Computed values

Q: What does PBEsol give for ordered Mg0.4Hg0.4Zn0.2S (R3m)?
A: The hole effective mass (harmonic mean over directions) is 0.271 m_0, the modulus of rigidity (Hill average) is 18.17 GPa, the isotropic Young's modulus in the Voigt–Reuss–Hill (VRH) scheme is 49.60 GPa, the elastic modulus C11 is 89.66 GPa and the elastic modulus C12 is 47.57 GPa.

Q: What does r2SCAN give for NaH2SI (Pmma)?
A: The hole effective mass (harmonic mean over directions) is 1.171 m_0.